Calculated properties

Compound & Symmetry & Case & Theory & Remark & Result \\
\hline
Si(OEt)4 adsorbed on W(110), with half a layer of O in threefold hollows (2×1) & - & adsorbed without dissociation, 0.88/nm² & r2SCAN+rVV10 & not checked against measurements & adsorption energy (negative if bound) -1.56 eV \\
O vacancy in amorphous In–Ga–Sn–O with a cation ratio In:Ga:Sn of 4:1:1 & - & E$_F$ at the CBM, referenced to ½O$_2$ & DD-PBE0 & a learned potential made the glass; not checked against measurements; some of its traps are shallow in r2SCAN, and may ionise in a larger cell & standard deviation over sites of the formation energy (charge 0) 0.47 eV \\
interstitial Cl in a non-crystalline In-Ga-Zn mixed oxide (In:Ga:Zn = 2:1:1 by moles of metal) & - & at a site where it rests at charge -1 as a chloride ion, with Cl bonded to Ga at 2.49 Å, In at 2.68 Å, In at 2.74 Å, In at 2.93 Å, Fermi level at the conduction band minimum, against ½Cl2 & HSE06 (relaxed in HSE06) & a learned potential made the glass; not checked against measurements; one site in one model; includes a lasting rearrangement of the glass & formation energy (charge -1) -0.31 eV \\
GaN & - & nitrogen–phosphorus defect pair ($\mathrm{N_{i}}$–$\mathrm{P_{N}}$), charge 0, Cs symmetry, local vibrational mode: the 3rd highest of 4, shared by the defect's N and P, in a phonon gap & RPBE at r2SCAN's lattice & its lab check passed, but had no case like this & harmonic wavenumber 380 cm-1 \\
a-InZnO (In:Zn = 5:1) & - & In atom (with a share of the trapped electrons; neighbours O at 2.08, 2.08 and 2.15 Å; nearest metal In at 2.97 Å; 2.36 Å from the defect) at an O vacancy holding one H (charge -1; as H on metal; the missing O was bonded to 4 In; nearest metals In at 1.7 Å, In at 2.4 Å, In at 2.4 Å, In at 2.8 Å and Zn at 3.4 Å) & HSE06 on r2SCAN geometries & such values missed their lab check, which had only other elements; a learned potential made the glass; metals trap two of the electrons, and in HSE06 such forms are almost never as stable as charge +1 & quadrupole coupling C_Q of ¹¹⁵In 175 MHz; field-gradient asymmetry η 0.52 \\
orthorhombic TiSi$_2$ & Fddd, orthorhombic & isolated 0.62 nm thick (010) slab, a the shortest and c the longest lattice parameter, 9-atomic-layer film, Si-terminated top and bottom by a cut 0.72 Å above the next Ti layer, H coverage of 4.9 atoms/nm² as an ordered layer on the top face, temperature 300 K, transport direction [100], partitioned by atomic-sphere projection & r²SCAN & - & share of the ballistic conductance (layer 6 from the top, Si) 2.8 %; share of the ballistic conductance (layer 7 from the top, Si) 3.4 %; share of the ballistic conductance (layer 8 from the top, Ti) 33.3 %; share of the ballistic conductance (layer 9 from the top, Si) 4.4 % \\
reaction Ni(Me-amd)* → Ni(CH3NC(CH3)NCH2)* + H* on Ni/Si-terminated NiSi(010) (axes b < a < c) & - & Me-amd: N,N'-dimethylacetamidinate & harmonic transition-state theory on optB88-vdW//rev-vdW-DF2 & the same calculation in rev-vdW-DF2 missed its lab check on barriers & log10 of the forward rate constant in s⁻¹ (200 °C) 0.9; log10 of the forward rate constant in s⁻¹ (300 °C) 3.0; log10 of the forward rate constant in s⁻¹ (400 °C) 4.4; log10 of the backward rate constant in s⁻¹ (300 °C, per site at unit coverages) -3.0 \\
hydroxylated monoclinic HfO$_2$($\bar{1}$11) surface (2.3 terminal OH/nm², 2.3 bridging OH/nm²) & - & C atom (in C4H12GaN2; bonded to 3 H and N; one of 4 alike) of the adsorbed product of the step O-H* + Ga(NMe2)3 → O-Ga(NMe2)2* + HNMe2, 0.76 nm⁻² coverage & r2SCAN+rVV10 & the product may have lower forms & shortest bond length C-H 1.09 Å; longest bond length C-H 1.10 Å; bond length C-N 1.48 Å; height above the adsorbate-free surface's top heavy atom 1.2 Å \\
trigonal Ni$_2$Al$_3$ & P$\bar{3}$m1, trigonal & vacancy-mediated migration of palladium, at an Al lattice site with a paired Al vacancy, rich limits bounded by the pure elements or by spontaneously forming vacancies, no competing compounds included & r²SCAN & this method missed its lab check; diffusion in real samples may be far faster & activation energy of diffusion with equilibrium vacancies (Ni-rich) 3.02 eV; activation energy of diffusion with equilibrium vacancies (Al-rich) 4.09 eV \\
the reactant complex of the gas-phase protolysis W(NH2)Cl5 + NH3 → W(NH2)2Cl4 + HCl & - & singlet & r2SCAN-D4//ωB97X-D3(BJ) & not checked against measurements & enthalpy at 298 K relative to the separated reactants -43.3 kJ/mol \\
cubic Y$_2$O$_3$ & Ia$\bar{3}$, cubic & tin atom occupying an yttrium lattice site, charge 0, spin 1/2, on the Y site with 6 O at a mean 2.28 Å, about S6 symmetry, nucleus: Y with 6 O at 2.28 to 2.29 Å, 5.3 Å from the atom with the most spin, mean of 6 alike & DD-PBE0 on HSE06 geometries & this charge is never the stable one; the isotropic part lacks core polarization & isotropic ⁸⁹Y hyperfine coupling a -1.72 MHz; axial ⁸⁹Y hyperfine coupling b (A∥ = a + 2b) -0.05 MHz \\
interstitial H$_2$ in a-InGaZnO$_4$ & - & - & HISS & a learned potential made the glass; not checked against measurements & standard deviation over sites beside voids of the lowest single-hop barrier (charge 0, H2 moves to another place) 0.38 eV \\